Simulation summary

According to MN15-L, TiTa2Si3C6 in P3m1 has a density of states within about 0.4 eV of the Fermi level of 0.293 states/eV per atom. At the r²SCAN level, WSb2 in Pa-3 shows a density of states within about 0.4 eV of the Fermi level of 1.361 states/eV per atom and an energy relative to the Pnnm structure of 444.0 meV/atom. According to GGA-PBEsol, Cu2AgO4 in P-1 (P-1 order with 50% unlike pairs) has a density of states within about 0.4 eV of the Fermi level of 0.422 states/eV per atom and an energy relative to the P-1 order with 67% unlike pairs of 28.13 meV/atom. According to BEEF-vdW, TaAlSi in P21/m (+1.5% biaxial strain in the (010) plane, other dimensions held) has a density of states within about 0.4 eV of the Fermi level of 0.384 states/eV per atom. At the r2SCAN+D3(BJ) level, Mo3SnSSe7 in Pm (on the lattice of VMo3SSe7) shows a density of states within about 0.4 eV of the Fermi level of 0.196 states/eV per atom. According to vdW-DF-cx, TaMn2S6 in C2/m (no spin) has a density of states within about 0.4 eV of the Fermi level of 0.914 states/eV per atom. According to r2SCAN-L, ordered RhAl0.5In0.5 in P-3m1 has a density of states within about 0.4 eV of the Fermi level of 0.417 states/eV per atom. According to TPSS, NbHfCS in P-3m1 has a density of states within about 0.4 eV of the Fermi level of 0.325 states/eV per atom. At the GGA-PBEsol level, La3Fe2Co6Ni in R-3m shows a density of states within about 0.4 eV of the Fermi level of 1.265 states/eV per atom, a spin polarisation near the Fermi level of -25.67 % and a largest spin moment on one atom of 2.103 μB. According to MS-B86bl, NiCr3P4 in Pm has a density of states within about 0.4 eV of the Fermi level of 0.440 states/eV per atom, a spin polarisation near the Fermi level of -12.46 % and a largest spin moment on one atom of 1.349 μB. At the vdW-DF-cx level, W3TaSSe7 in P3m1 (-1.5% uniaxial strain along [11-20], other dimensions held) shows a density of states within about 0.4 eV of the Fermi level of 0.202 states/eV per atom. According to HSE06, ordered Ta0.5Nb0.5Al3 in Cmmm has a density of states within about 0.4 eV of the Fermi level of 0.116 states/eV per atom. At the r²SCAN level, MoSnS4 in Pmma (remark: doubtful: the cell's symmetry or starting geometry may have kept it from a lower structure) shows a density of states within about 0.4 eV of the Fermi level of 0.308 states/eV per atom. According to r²SCAN, Ti4MoWSe2Te10 in Cm has a density of states within about 0.4 eV of the Fermi level of 0.695 states/eV per atom. At the LDA level, Al3B5N5As3 in P3m1 shows a density of states within about 0.4 eV of the Fermi level of 0.285 states/eV per atom. At the GGA-PBEsol level, InAl2Fe9 in P-3m1 shows a density of states within about 0.4 eV of the Fermi level of 0.701 states/eV per atom, a spin polarisation near the Fermi level of -30.77 %, a shear modulus (Hill average) of 58.58 GPa, a Young's modulus (Hill average) of 158.6 GPa, an elastic constant C11 of 320.3 GPa and an elastic constant C12 of 131.4 GPa. At the GGA-PBEsol level, Pd6RhCr in P4/mmm (-2% biaxial strain in the (110) plane) (remark: doubtful) shows a density of states within about 0.4 eV of the Fermi level of 1.438 states/eV per atom, a largest spin moment on one atom of 2.699 μB, an energy relative to the unstrained cell of 8.134 meV/atom and a mean in-plane stress, positive in tension of -4.814 GPa. At the BLYP level, Os2PO5 in I4_1/amd shows a density of states within about 0.4 eV of the Fermi level of 0.115 states/eV per atom. At the SCAN level, NiIn5 in I4/mcm shows a density of states within about 0.4 eV of the Fermi level of 0.316 states/eV per atom. At the r²SCAN level, Mn2Ga2AlIn in Cm shows a density of states within about 0.4 eV of the Fermi level of 0.479 states/eV per atom, a spin polarisation near the Fermi level of -22.36 % and a largest spin moment on one atom of 2.859 μB. At the GGA-PBEsol level, RuFeV2Ta4 in P4/mmm shows a density of states within about 0.4 eV of the Fermi level of 0.714 states/eV per atom, a spin polarisation near the Fermi level of 5.11 % and a largest spin moment on one atom of 0.573 μB. According to LDA, NbHfF6 in P4/mmm (P4/mmm order with 33% unlike pairs) has a density of states within about 0.4 eV of the Fermi level of 0.670 states/eV per atom. At the r²SCAN level, VCo3 in P63/mmc (+1.5% biaxial strain in the (0001) plane) shows a density of states within about 0.4 eV of the Fermi level of 0.851 states/eV per atom, an energy relative to the unstrained cell of 8.819 meV/atom and a mean in-plane stress, positive in tension of 8.577 GPa. According to GGA-PBEsol, Y8CoAg2 in C2/m (+1.5% uniaxial strain along [001], other dimensions held) has a density of states within about 0.4 eV of the Fermi level of 0.991 states/eV per atom, an energy relative to the unstrained cell of 1.559 meV/atom and a uniaxial stress, positive in tension of 1.307 GPa. At the GGA-PBEsol level, CoAl2Nb in I4/mmm (no spin) shows a density of states within about 0.4 eV of the Fermi level of 1.150 states/eV per atom and an energy relative to the ferromagnetic start of 12.14 meV per Co atom. At the N12 level, CoMoGe in Pnma shows a density of states within about 0.4 eV of the Fermi level of 0.938 states/eV per atom. According to LDA, TlAuPd2 in P4_2/mmc has a density of states within about 0.4 eV of the Fermi level of 0.378 states/eV per atom. According to LAK, Ni3CoSi8 in Cmmm (+0.75% biaxial strain in the (010) plane) has a density of states within about 0.4 eV of the Fermi level of 0.154 states/eV per atom. At the SCAN level, CrZrSi4C6 in Pmm2 shows a density of states within about 0.4 eV of the Fermi level of 0.138 states/eV per atom, a spin polarisation near the Fermi level of 61.52 % and a largest spin moment on one atom of 2.096 μB. At the HLE17 level, Ge5Se7 in C2/m (on the lattice of Sn5Se7) (remark: doubtful: the average over energy may be far from the value at the Fermi level itself, and can even change the other way) shows a density of states within about 0.4 eV of the Fermi level of 0.330 states/eV per atom. According to GGA-PBEsol, Co5Al6 in Immm (+1.6% uniaxial strain along [100]) has a density of states within about 0.4 eV of the Fermi level of 0.461 states/eV per atom, an energy relative to the unstrained cell of 2.799 meV/atom and a uniaxial stress, positive in tension of 4.640 GPa. At the LDA level, MoNbSe5 in P2_1/m shows a density of states within about 0.4 eV of the Fermi level of 0.276 states/eV per atom.